Computed values

- orthorhombic V$_3$Co$_{13}$ (space group Amm2), neutral Co on the vanadium site (next to 10 Co and 2 V), 32-atom host supercell: BEEF-vdW (remark: doubtful) density of states N(E) averaged over approximately E$_F$ ± 0.4 eV 1.175 states/eV per atom, DOS spin polarization near E$_F$ -43.84 %, net μ$_{spin}$ per cell 28.19 μB, highest spin magnetic moment among all atomic sites 1.707 μB
- TaSi2 (space group P3212), Li substituting for Si, 1 in 18: PBEsol density of states N(E) averaged over approximately E$_F$ ± 0.4 eV 0.275 states/eV per atom
- triclinic Ba$_2$Ru$_3$O$_{10}$ (space group P$\bar{1}$), neutral O-site vacancy (site 2 of 4), 30-atom host supercell: r2SCAN+D3(BJ) density of states N(E) averaged over approximately E$_F$ ± 0.4 eV 0.517 states/eV per atom
- Mg2AuAg (space group P4/mmm), neutral Au vacancy, 32-atom cell: PBEsol density of states N(E) averaged over approximately E$_F$ ± 0.4 eV 0.282 states/eV per atom
- modified-fluorite ruthenium oxide, Y-for-Ru substitution, 1-in-8 replacement: r2SCAN density of states N(E) averaged over approximately E$_F$ ± 0.4 eV 0.568 states/eV per atom
- triclinic Ir$_8$SiO$_{15}$ (space group P1), intermediate pair configuration: r2SCAN density of states N(E) averaged over approximately E$_F$ ± 0.4 eV 0.563 states/eV per atom
- orthorhombic CaNi$_5$Al$_7$ (space group Imm2), neutral Ca on the Al site (next to 5 Al, 2 Ca and 5 Ni), 26-atom host supercell: HSE06 density of states N(E) averaged over approximately E$_F$ ± 0.4 eV 0.344 states/eV per atom
- tetragonal TaNi$_{14}$Ga (space group P4/mmm), Mn-for-Ni substitution (site 1 of 5), 1-in-28 replacement: r2SCAN+rVV10 density of states N(E) averaged over approximately E$_F$ ± 0.4 eV 0.884 states/eV per atom, DOS spin polarization near E$_F$ -58.10 %, net μ$_{spin}$ per cell 15.64 μB, highest spin magnetic moment among all atomic sites 3.746 μB